r²SCAN+rVV10 predicts that Ba3Ge2N2 in P21/m has a unscreened plasma energy of free electrons of 1.97 eV, a least unscreened plasma energy over polarisations of 0.41 eV, a lowest plasmon of 10.55 eV, a sunlight absorbed by an opaque piece of 69 %, a daylight through a 10 nm film of 47 % and a width of hyperbolic range of 0.60 eV.
r²SCAN gives Ir3P2Sr in C2/m, no. 12 a states at the Fermi level of 0.35 per eV per atom.
r²SCAN gives Co2CrTe6 in R3, no. 146 a log moment slope with log volume of 3.32 and a hydrostatic bulk modulus of 57.1 GPa.
r²SCAN+rVV10 predicts that La6Ir2Se3S in C2/m (remark: metallic, and in good metals electrons carry most of the heat) has a bulk over shear modulus of 2.25, a longitudinal sound speed of 3.92 km/s, a transverse sound speed of 2.07 km/s, a mean sound speed of 2.31 km/s, a Debye temperature of 228 K and a minimum lattice thermal conductivity of 0.49 W/(m K).
r²SCAN+U predicts that Ba2NiO6Te in Fm-3m, no. 225 has a mean Bader charge (Ba) of 1.60 e, a mean Bader charge (Ni) of 1.41 e, a mean Bader charge (Te) of 3.38 e and a mean Bader charge (O) of -1.33 e.
r²SCAN+rVV10 predicts that NO3Br in P212121 has an energy above hull of 40 meV/atom, a cohesive energy of 3.08 eV/atom and a density of 3.09 g/cm³.
r²SCAN+U predicts that MgO5SiV in Cc, no. 9 has an electrons per atom (filled shells, V 3d) of 2.9, a band centre from the valence band top (filled shells, V 3d) of -3.61 eV, an electrons per atom (filled shells, Si 3p) of 0.9, a band centre from the valence band top (filled shells, Si 3p) of -5.62 eV, an electrons per atom (filled shells, O 2p) of 5.1 and a band centre from the valence band top (filled shells, O 2p) of -4.02 eV.
r²SCAN+U gives Ag2Ni2O6Pt in C2/m, no. 12 a volume of 11.9 Å³ per atom.